{"formula": "AlPt2Ba2", "sg": "#166", "xc": "r2SCAN+rVV10", "wavelength (dip in reflectance) [nm]": 550, "reflectance (dip in reflectance) [%]": 41}
{"formula": "In6Au2Pt", "sg": "#71", "xc": "DFT (r2SCAN)", "wavelength (dip in reflectance) [nm]": 600, "reflectance (dip in reflectance) [%]": 51}
{"formula": "Co3Si", "sg": "#225", "xc": "DFT (r2SCAN)", "wavelength (dip in reflectance) [nm]": 410, "reflectance (dip in reflectance) [%]": 40}
{"formula": "Th2CoBr2", "sg": "#12", "xc": "r2SCAN+rVV10", "wavelength (dip in reflectance) [nm]": 670, "reflectance (dip in reflectance) [%]": 26}
{"formula": "AgDySb2", "sg": "#129", "xc": "DFT (r2SCAN)", "wavelength (dip in reflectance) [nm]": 490, "reflectance (dip in reflectance) [%]": 44}
{"formula": "Pd3IrSc4", "sg": "#123", "xc": "DFT (r2SCAN)", "wavelength (dip in reflectance) [nm]": 420, "reflectance (dip in reflectance) [%]": 24}
{"formula": "Sn2AlPt2RhY3", "sg": "#38", "xc": "DFT (r2SCAN)", "wavelength (dip in reflectance) [nm]": 740, "reflectance (dip in reflectance) [%]": 45}
{"formula": "Pd5Mg2Y", "sg": "#139", "xc": "DFT (r2SCAN)", "wavelength (dip in reflectance) [nm]": 580, "reflectance (dip in reflectance) [%]": 48}
{"formula": "BaIr2Zn2", "sg": "I4/mmm", "xc": "DFT (r2SCAN)", "wavelength (dip in reflectance) [nm]": 460, "reflectance (dip in reflectance) [%]": 52}
{"formula": "SnCuRhHf", "sg": "#216", "xc": "DFT (r2SCAN)", "wavelength (dip in reflectance) [nm]": 440, "reflectance (dip in reflectance) [%]": 40}
{"formula": "CaLa2YTe4", "sg": "P2/m", "xc": "r2SCAN+rVV10", "wavelength (dip in reflectance) [nm]": 530, "reflectance (dip in reflectance) [%]": 10}
{"formula": "Ta2ZrSe6", "sg": "#12", "xc": "r2SCAN+rVV10", "wavelength (dip in reflectance) [nm]": 410, "reflectance (dip in reflectance) [%]": 20}
{"formula": "Fe5Co4", "sg": "I4/mmm", "xc": "DFT (r2SCAN)", "wavelength (dip in reflectance) [nm]": 460, "reflectance (dip in reflectance) [%]": 49}
{"formula": "InHf2", "sg": "#194", "xc": "DFT (r2SCAN)", "wavelength (dip in reflectance) [nm]": 460, "reflectance (dip in reflectance) [%]": 45}
{"formula": "Rh3VMg2", "sg": "#123", "xc": "DFT (r2SCAN)", "wavelength (dip in reflectance) [nm]": 470, "reflectance (dip in reflectance) [%]": 53}
{"formula": "Ru2CaSb2", "sg": "#139", "xc": "DFT (r2SCAN)", "wavelength (dip in reflectance) [nm]": 400, "reflectance (dip in reflectance) [%]": 31}
{"formula": "TlAuBr3", "sg": "Cmc21", "xc": "r2SCAN+rVV10", "wavelength (dip in reflectance) [nm]": 430, "reflectance (dip in reflectance) [%]": 13}
{"formula": "Ir6TaSc", "sg": "#123", "xc": "DFT (r2SCAN)", "wavelength (dip in reflectance) [nm]": 690, "reflectance (dip in reflectance) [%]": 48}
{"formula": "AuPtMg2Sr", "sg": "#107", "xc": "DFT (r2SCAN)", "wavelength (dip in reflectance) [nm]": 670, "reflectance (dip in reflectance) [%]": 62}
{"formula": "AlPt2HfLa", "sg": "#119", "xc": "DFT (r2SCAN)", "wavelength (dip in reflectance) [nm]": 410, "reflectance (dip in reflectance) [%]": 37}
{"formula": "TaSb3S8", "sg": "R-3m", "xc": "r2SCAN+rVV10", "wavelength (dip in reflectance) [nm]": 550, "reflectance (dip in reflectance) [%]": 23}
{"formula": "Cd4AuRhLa2", "sg": "#38", "xc": "DFT (r2SCAN)", "wavelength (dip in reflectance) [nm]": 700, "reflectance (dip in reflectance) [%]": 48}
{"formula": "Cu7Si2", "sg": "#164", "xc": "DFT (r2SCAN)", "wavelength (dip in reflectance) [nm]": 600, "reflectance (dip in reflectance) [%]": 36}
{"formula": "Y5CS4", "sg": "#139", "xc": "DFT (r2SCAN)", "wavelength (dip in reflectance) [nm]": 440, "reflectance (dip in reflectance) [%]": 17}